amorphous Al2O3 with 7.2 OH per nm², surface Al atom (bonded to 4 O, and to Si of the adsorbate; 1.6 Å below the adsorbate-free surface's top heavy atom) beside reacted SiCl2 (turned into Cl2HOSi (with OH from the slab, on Al)), coverage 0.90 per nm²; PBEsol ΔSCF on r2SCAN+rVV10 geometries (remark: its lab check passed, but had no case like this; one small patch, and a learned potential made the glass; the surface is metastable, as it has a lower form; its calibration, in a metal, may not carry over; other products may be lower); Al 2p3/2 binding energy (referenced to the vacuum level of the adsorbate-free surface, calibrated to one measured line): 78.75 eV
pristine aluminum (111) substrate, surface Al atom (bonded to H and 6 Al; 0.4 Å above the adsorbate-free surface's top heavy atom) beside reacted HBr (split into Br (on Al) and H (on Al)), coverage 0.91 per nm²; PBEsol ΔSCF on r2SCAN+rVV10 geometries (remark: its lab check passed, but had no case like this; other products may be lower); EB(Al 2p3/2) (EF = 0, calibrated to one experimental line): 72.47 eV; Al 2p3/2 binding energy shift relative to the substrate peak: -0.18 eV
MgO(111) (hydroxylated, bridging OH: 13.1 nm⁻²), Al atom (bonded to 3 Cl, and to 3 O of the surface) of intact adsorbed AlCl3, coverage 1.09 per nm²; PBEsol ΔSCF on r2SCAN+rVV10 geometries (remark: its lab check passed, but had no case like this; its calibration, in a metal, may not carry over); Al 2p3/2 binding energy (referenced to the vacuum level of the adsorbate-free surface, calibrated to one measured line): 77.00 eV
pristine AlN (10-10) facet, surface Al atom (bonded to 3 N, and to C of the adsorbate; 0.1 Å above the adsorbate-free surface's top heavy atom) beside intact adsorbed C2H4, coverage 1.08 per nm²; r2SCAN ΔSCF on r2SCAN+rVV10 geometries (remark: its lab check passed, but had no case like this; its calibration, in a metal, may not carry over); Al 2p3/2 binding energy (referenced to the vacuum level of the adsorbate-free surface, calibrated to one measured line): 77.60 eV
amorphous SiO2 after drying, with 1.4 free OH/nm² and exposed, strained Si centers, Al atom (in C5H13AlO; bonded to 2 C and O, and to O of the surface) of reacted AlMe2(OiPr) (inserted into a surface Si-O bond), coverage 0.69 per nm²; HSE06 ΔSCF on r2SCAN+rVV10 geometries (remark: its lab check passed, but had no case like this; one small patch, and a learned potential made the glass; the surface is metastable, as it has a lower form; its calibration, in a metal, may not carry over; other products may be lower); Al 2p3/2 binding energy (referenced to the vacuum level of the adsorbate-free surface, calibrated to one measured line): 79.02 eV
pristine RuAl (110) facet, surface Al atom (bonded to 6 Ru and 3 Al, and to Cl of the adsorbate; level with the adsorbate-free surface's top heavy atom) beside reacted WOCl4 (split into Cl3OW (on Al and Ru) and Cl (on Al and Ru)), coverage 1.00 per nm²; RPBE ΔSCF on r2SCAN+rVV10 geometries (remark: its lab check passed, but had no case like this; its calibration, in a metal, may not carry over; other products may be lower); EB(Al 2p3/2) (EF = 0, calibrated to one experimental line): 72.26 eV
O(2×1)/Mo(110) with threefold-hollow adsorption at θ_O = 0.5, Al atom (in AlCl2; bonded to 2 Cl, and to 2 O of the surface) of reacted AlCl3 (split into AlCl2 (on O) and Cl (on Mo)), coverage 0.89 per nm²; PBEsol ΔSCF on r2SCAN+rVV10 geometries (remark: its lab check passed, but had no case like this; its calibration, in a metal, may not carry over; other products may be lower); EB(Al 2p3/2) (EF = 0, calibrated to one experimental line): 74.48 eV
pristine TiN (100) facet, Al atom (bonded to O and 2 C, and to N of the surface) of intact adsorbed AlMe2(OiPr), coverage 0.86 per nm²; RPBE ΔSCF on r2SCAN+rVV10 geometries (remark: its lab check passed, but had no case like this; its calibration, in a metal, may not carry over; the hole is probably overscreened in this small cell); EB(Al 2p3/2) (EF = 0, calibrated to one experimental line): 73.79 eV
2×1-reconstructed Si(100) slab with both atoms of every dimer singly F-terminated, Al atom (in CH3AlCl; bonded to C and Cl, and to 2 F of the surface) of reacted AlMe2Cl (split into CH3AlClF (with F from the slab, on F) and CH3 (on Si)), coverage 0.85 per nm²; PBEsol ΔSCF on r2SCAN+rVV10 geometries (remark: its lab check passed, but had no case like this; its calibration, in a metal, may not carry over; other products may be lower); Al 2p3/2 binding energy (referenced to the vacuum level of the adsorbate-free surface, calibrated to one measured line): 80.60 eV
bare NiAl(110); RPBE ΔSCF on r2SCAN+rVV10 geometries (remark: its lab check passed, but had no case like this; its calibration, in a metal, may not carry over); EB(Al 2p3/2) in the bulk (interior line, EF = 0, calibrated to one experimental peak): 72.48 eV
gaseous aluminium trifluoride (AlF3), Al atom (bonded to 3 F), isolated molecule; HSE06 ΔSCF on r2SCAN+rVV10 geometries (remark: its lab check passed, but lacked some of these elements; its calibration, in a metal, may not carry over); Al 2p3/2 photoelectron peak position on a vacuum-referenced binding-energy scale calibrated with one experimental line: 83.61 eV
pristine iridium (111) substrate, Al atom (bonded to 2 Cl and C, and to 3 Ir of the surface) of intact adsorbed AlMeCl2, coverage 0.98 per nm²; RPBE ΔSCF on r2SCAN+rVV10 geometries (remark: its lab check passed, but had no case like this; its calibration, in a metal, may not carry over); EB(Al 2p3/2) (EF = 0, calibrated to one experimental line): 73.50 eV
pristine rhodium (111) substrate, Al atom (bonded to O and 2 C, and to 2 Rh of the surface) of intact adsorbed AlMe2(OiPr), coverage 1.01 per nm²; RPBE ΔSCF on r2SCAN+rVV10 geometries (remark: its lab check passed, but had no case like this; partly dissociated, with a bond stretched by over 18%; its calibration, in a metal, may not carry over; at best metastable, as a reacted form is lower); EB(Al 2p3/2) (EF = 0, calibrated to one experimental line): 72.81 eV
pristine cobalt (0001) substrate, Al atom (in C4H10Al; bonded to 2 C, and to 3 Co of the surface) of reacted AlEt3 (split into C4H10Al (on Co) and C2H5 (on Co)), coverage 1.19 per nm²; r2SCAN ΔSCF on r2SCAN+rVV10 geometries (remark: its lab check passed, but had no case like this; its calibration, in a metal, may not carry over; other products may be lower); EB(Al 2p3/2) (EF = 0, calibrated to one experimental line): 72.18 eV
bare Cu(111), Al atom (bonded to 3 C, and to 3 Cu of the surface) of intact adsorbed AlEt3, coverage 1.14 per nm²; PBEsol ΔSCF on r2SCAN+rVV10 geometries (remark: its lab check passed, but had no case like this; its calibration, in a metal, may not carry over); EB(Al 2p3/2) (EF = 0, calibrated to one experimental line): 72.24 eV